{"formula": "IrNi5", "sg": "Cmmm", "xc": "r2SCAN-L", "net magnetization [μB/atom]": 0.66}
{"formula": "TaCo2", "sg": "Fd-3m", "xc": "PBEsol+SOC", "net magnetization [μB/atom]": 0.18}
{"formula": "Hf3FeRh2", "sg": "P4/mmm", "case": "-1.2% biaxial strain parallel to (001)", "xc": "PBEsol+SOC", "remark": "doubtful", "net magnetization [μB/atom]": 0.13}
{"formula": "Co2Ag2Cu3", "sg": "R3m", "case": "P = 9 GPa", "xc": "r²SCAN", "net magnetization [μB/atom]": 0.52}